Calculated properties

α-cristobalite SiO2(101) slab bearing 4.9 single silanols (≡Si-OH) per square nanometer of surface, band of the bend of OH bonded to Si (mixed with the Si-O stretch of OH bonded to Si; motion of the slab's own bonds; the 3rd highest in wavenumber of 3 such; one mode per cell) at the reacting site after the step O-H* + SiPh(OMe)3 → O-SiPh(OMe)2* + MeOH, in-plane cell area of 1.6 nm² / rev-vdW-DF2 (remark: not checked against measurements; the product may have lower forms) / I_IR per cell (E ⊥ surface) 0.4 km/mol